Computed values

MoRu3B8 [Pmm2], spin-orbit: if heavy
functional: DFT (r2SCAN)
ω_log: 34.2 meV
r2SCAN λ⟨ω²⟩ with spin-orbit correction where applied: 636 meV²

Be3Al5B4 [P-43m], spin-orbit: if heavy
functional: DFT (r2SCAN)
ω_log: 23.7 meV
defect-free London length λ_L calculated with r2SCAN, including the spin-orbit correction if any: 46 nm
ξ_0 (clean limit, r2SCAN + any SOC correction): 7104 nm
r2SCAN λ⟨ω²⟩ with spin-orbit correction where applied: 649 meV²

Tc7N [R-3]
functional: DFT-PBEsol
ω_log: 20.2 meV
defect-free London length λ_L: 55 nm
clean-limit coherence length: 23 nm
superconducting gap anisotropy on the Fermi surface: 20 %
electron–phonon coupling constant times mean square phonon energy: 505 meV²

Ti5C4O [I4/m], spin-orbit: if heavy
functional: DFT (r2SCAN)
ω_log: 44.4 meV
defect-free London length λ_L calculated with r2SCAN, including the spin-orbit correction if any: 49 nm
ξ_0 (clean limit, r2SCAN + any SOC correction): 2719 nm
r2SCAN λ⟨ω²⟩ with spin-orbit correction where applied: 991 meV²

MgCoB4 [Cmmm], spin-orbit: if heavy
functional: DFT (r2SCAN)
ω_log: 54.0 meV
r2SCAN λ⟨ω²⟩ with spin-orbit correction where applied: 846 meV²

ScCoB4 [Cmmm], spin-orbit: if heavy
functional: DFT (r2SCAN)
ω_log: 49.0 meV
r2SCAN λ⟨ω²⟩ with spin-orbit correction where applied: 1109 meV²

Mg3B4O [R-3m]
functional: DFT-PBEsol
ω_log: 61.1 meV
defect-free London length λ_L: 50 nm
clean-limit coherence length: 61 nm
superconducting gap anisotropy on the Fermi surface: 156 %
electron–phonon coupling constant times mean square phonon energy: 2711 meV²

V4BP3 [P6_3/mmc], spin-orbit: if heavy
functional: DFT (r2SCAN)
ω_log: 31.7 meV
r2SCAN λ⟨ω²⟩ with spin-orbit correction where applied: 426 meV²

vanadium disilicide (VSi2) [F222], spin-orbit: if heavy
functional: DFT (r2SCAN)
ω_log: 33.9 meV
defect-free London length λ_L calculated with r2SCAN, including the spin-orbit correction if any: 104 nm
ξ_0 (clean limit, r2SCAN + any SOC correction): 1941 nm
r2SCAN λ⟨ω²⟩ with spin-orbit correction where applied: 454 meV²

B5CN4 [Immm], spin-orbit: if heavy
functional: DFT (r2SCAN)
ω_log: 36.9 meV
r2SCAN λ⟨ω²⟩ with spin-orbit correction where applied: 1033 meV²

V4C2P [Cmcm], spin-orbit: if heavy
functional: DFT (r2SCAN)
ω_log: 26.9 meV
defect-free London length λ_L calculated with r2SCAN, including the spin-orbit correction if any: 88 nm
ξ_0 (clean limit, r2SCAN + any SOC correction): 45 nm
relative spread of the superconducting gap over the Fermi surface (r2SCAN, with any SOC correction): 42 %
r2SCAN λ⟨ω²⟩ with spin-orbit correction where applied: 805 meV²

Nb6NiAl [Pm-3]
functional: DFT-PBEsol
ω_log: 10.2 meV
defect-free London length λ_L: 110 nm
clean-limit coherence length: 2 nm
superconducting gap anisotropy on the Fermi surface: 40 %
electron–phonon coupling constant times mean square phonon energy: 530 meV²